double perovskite Ba₂YTaO₆(110) slab [Fm3̄m], 8.9 Å slab; PBEsol; mean distance to the nearest neighbour: 2.142 Å; distance between the film's outermost nuclei: 8.473 Å; shortest distance between two atoms: 1.860 Å
Mo₃InTe₃(0001) slab [P6₃/m], 4.6 Å slab; PBEsol; work function: 4.6 eV
Hf₆ZrInN₈ [Fm3̄m]; TPSS (remark: doubtful: it includes the strain energy of another functional's geometry); formation energy: -1.5 eV/atom
B₆N₃As₂P [P31m]; PBE; volume: 10 Å³/atom
alpha-ZrSi(010) slab, 5.7 Å slab; rVV10; theoretical band gap: 0.0 eV; vs experiment: bulk ZrSi (B27, Pnma): band gap 0 eV (metallic, no gap)
HfZr3Mn8 [P3m1]; PBEsol; net magnetic moment: 0.3 μB/atom
GeSi₅ [P2₁/m]; r²SCAN; lattice constant a: 5.465 Å; lattice constant b: 3.873 Å; lattice constant c: 11.62 Å; density: 2.877 g/cm³; mean distance to the nearest neighbour: 2.358 Å; β of the conventional cell: 90.00 °
MoSi2-type FeAl2 [I4/mmm], Sn substituting for Al, 1 in 18; PBEsol; net spin moment of the cell: 1 μB; largest spin moment on one atom: 0.185 μB